Computed values

formula  space group  case  theory  remark  result
As2CSi  Pmn2_1  -  r2SCAN+D3(BJ)  -  mass per unit volume 4.661 g cm⁻³; average nearest-neighbor distance 1.973 angstrom; cell length a 3.462 angstrom; cell length b 5.764 angstrom; lattice constant c 6.783 angstrom
AsBiCo2S2  P2_1  -  mBJ  -  calculated energy gap 0.76 eV
GeSe2Sn  Pm  -1.5% uniaxial strain along [010]  rev-vdW-DF2  -  direction-averaged hole mass mh (harmonic mean) 0.272 m0; strain energy Es 0.932 meV/atom; uniaxial stress σ (positive in tension) -0.725 GPa
Au2GaGe2  Cmc21  -  GGA-PBEsol  -  elastic Debye temperature θD 178.9 K
Pb3SSeSnTe2  Pm  Pm order with 20% unlike pairs  WC  doubtful: it includes the strain energy of another functional's geometry  total energy minus that of the Pm configuration in which 40% of pairs are unlike -4.447 meV/atom
Ag5Cu3  I4mm  -  PET-OMAD-S (machine-learned potential)  -  elastic stiffness constant C44 56.74 GPa; Poisson's ratio (Hill) 0.358; vL (polycrystal) 4.171 km s⁻¹; transverse wave speed cT in a polycrystalline solid 1.964 km s⁻¹; elastic Debye temperature θD 268.7 K
FeNi5Pd2  I4/mmm  at 6 GPa  AM05  -  electronic density of states near the Fermi level (within about 0.2 eV) 0.910 states/eV per atom; spin polarisation near the Fermi level -57.53 %; maximum local spin moment 2.800 Bohr magnetons
Ba2FePbO6  Fm-3m  -  CHGNet 0.3.0 (machine-learned potential)  not the ground state  bulk modulus B0 103 GPa
Al2NiRh  Imm2  -  r²SCAN  -  V/N 13.1 Å³/atom
AlCo2Mo  Fm-3m  spins parallel  DFT-LDA  -  electronic density of states near the Fermi level (within about 0.4 eV) 1.186 states/eV per atom; spin polarisation near the Fermi level -14.18 %; maximum local spin moment 0.767 Bohr magnetons
TaGe  P63/mmc  -  r²SCAN  without LO-TO splitting  ω_max(Γ) 296 cm^-1
beta-Zn2V2O7  C2/m  -4.5% biaxial strain in the (001) plane  HSE  -  electron band mass 1.24 m0
Ge2O7PbTi  C2  -  SevenNet-0 (machine-learned potential)  -  formation energy from the elements -1.97 eV atom⁻¹
NiCo3Si8  Cmmm  -  SevenNet-0 (machine-learned potential)  -  formation energy from the elements -0.46 eV atom⁻¹
MgS3TeZn3  P3m1  +2.25% shear strain between [0001] and [1-100]  r²SCAN  -  average nearest-neighbor distance 2.382 angstrom; shortest S–X distance (X in the first shell) 2.321 angstrom; first-shell S bond distance (max.) 2.456 angstrom
HfNZr2  Cmc2_1  -1.5% biaxial strain in the (010) plane  GGA-PBEsol  -  electronic density of states near the Fermi level (within about 0.2 eV) 0.664 states/eV per atom; strain energy Es 6.784 meV/atom; average in-plane normal stress (+ tensile, − compressive) -4.126 GPa
Ce2FeGe4  Amm2  +2% uniaxial strain along [100], other dimensions held  MACE-MPA-0 (machine-learned potential)  -  strain energy Es 3.688 meV/atom; uniaxial stress σ (positive in tension) 2.873 GPa
HfNi2Si2Ti  Amm2  -  SevenNet-l3i5 (machine-learned potential)  doubtful: it relaxed to a cell whose proportions differ from the given one's by over 8%  formation energy from the elements -0.48 eV atom⁻¹
Pt2S6Ta  C2/m  -  DFT-LDA  -  electronic density of states near the Fermi level (within about 0.2 eV) 0.555 states/eV per atom
O6Pb2SnZr  Pmm2  -  TASK  -  calculated energy gap 4.15 eV
C12H14MnN4O14  P-1  -  PBEsol+DMFT  -  max. long-lived d moment (PM state) 4.748 Bohr magnetons; largest equal-time local magnetic moment of any d shell 4.774 Bohr magnetons
MnCo  Pm-3m  -  PBEsol+DMFT  -  max. long-lived d moment (PM state) 3.129 Bohr magnetons; largest equal-time local magnetic moment of any d shell 3.386 Bohr magnetons
CdGeMg2O4  Pmm2  on the lattice of CdSnMg2O4  HSE06+BSE  -  exciton binding energy (lowest direct state) 0.510 eV; energy of the lowest optically active exciton 1.636 eV; onset of the high-absorption region (α ≥ 10/μm) 1.545 eV
Ge3Pt5Ti  Amm2  -  PBEsol+DMFT  -  max. long-lived d moment (PM state) 0.095 Bohr magnetons; largest equal-time local magnetic moment of any d shell 1.565 Bohr magnetons; m*/m_band 1.039